PBEsol gives Ta<sub>2</sub>O<sub>5</sub> in Cmmm (remark: doubtful: it includes the strain energy of another functional's geometry) a relative energy vs. the Pmm2 polymorph of -30.26 meV atom⁻¹.

PBEsol gives Pb<sub>2</sub>HfTiO<sub>6</sub> in R3m (remark: doubtful: it includes the strain energy of another functional's geometry) a relative energy vs. the Pmm2 polymorph of 1.21 meV atom⁻¹.